First-principles data

triclinic Ga3AlO6 [P-1, No. 2] by an optimally tuned hybrid (PBE-based, with a spin-orbit correction) => calculated difference between the minimum direct gap and the fundamental gap with the optimally tuned hybrid functional 0.02 eV
tetragonal BaAu2F8 [I-4, No. 82] by DFT-HSE06 => calculated lowest direct bandgap 4.79 eV
tetragonal yttrium pyrogermanate by DFT-r2SCAN => crystal density 5.02 g/cc, E_hull (compound itself excluded from the hull) 8 meV per atom, cohesive energy 6.11 eV per atom
orthorhombic ScPdGa [Pnma, No. 62], neutral Ga vacancy defect (VGa), Ga-rich chemical potentials by DFT-PBEsol => E_f 2.07 eV
tetragonal MgHg2Cd2Te5 [I-4m2, No. 119] by r²SCAN+rVV10 => average volume per atom 34.4 Å^3/atom
orthorhombic gadolinium scandate [Pnma, No. 62], face: (1 0 1) by r²SCAN, with faces that a learned potential relaxed and DFT didn't => nanoparticle formation energy ΔEf at a size of 5 nm, using slab models relaxed only with a machine-learned interatomic potential -3.642 eV per atom
CdGeAsP [I212121] by r²SCAN+rVV10 => conduction-band effective mass 0.07 m0
Ti4C3 [C2/m], dilute Ag solute by DFT-r2SCAN => enthalpy of solution of Ag 3.72 eV, dissolution energy of silver at saturation 3.72 eV, relaxation volume of the Ag solute 18.7 Å3
monoclinic Gd2CoSi2 [C2/m, No. 12] by DFT-r2SCAN => crystal density 7.38 g/cc, E_hull (compound itself excluded from the hull) 33 meV per atom, cohesive energy 5.14 eV per atom, density of states at the Fermi energy 0.58 per eV per atom
orthorhombic Sb2Te2S (100) [Pnma, No. 62] by r²SCAN+rVV10 => ionisation energy 4.82 eV
Ca8Ge7VO24 [P-1] by r²SCANh => formation energy -2.56 eV per atom
triclinic Tl2SiS3 [P-1, No. 2] by DD-RSH-CAM => calculated DD-RSH-CAM band gap 2.86 eV; vs measured: band gap = 2.6 eV
GaAl3N4 [Pm] by PBE0 => total magnetic moment per atom 0.00 μ_B/atom
orthorhombic Mg2ZnO3 [Immm, No. 71] by DD-r²SCANH with spin-orbit coupling => calculated E_gap 6.34 eV
La2Pd5Ge2 [P4/mmm], (001) surface by RPBE => E_ads(H) from RPBE -0.343 eV, RPBE Ead(CO) -0.80 eV, DFT-RPBE adsorption energy of atomic hydrogen minus that of CO 0.46 eV
rhombohedral CdAl4Sb4S [R3m, No. 160] by DFT-r2SCAN => average volume per atom 28.6 Å^3/atom